DFT results

barium aluminum tantalate (space group Fm3̄m, #225); r2SCAN; shear modulus of elasticity: 105 GPa; elastic modulus: 264 GPa
AlScCO (space group P6₃mc, #186); r2SCAN; shear modulus of elasticity: 128 GPa; elastic modulus: 312 GPa
scandium oxide fluoride (space group Pca2₁, #29); r2SCAN; shear modulus of elasticity: 65 GPa; elastic modulus: 169 GPa
barylite-1O (Be₂BaSi₂O₇); r2SCAN; shear modulus of elasticity: 70 GPa; elastic modulus: 168 GPa
chalcopyrite BeCN₂; r2SCAN; shear modulus of elasticity: 308 GPa; elastic modulus: 706 GPa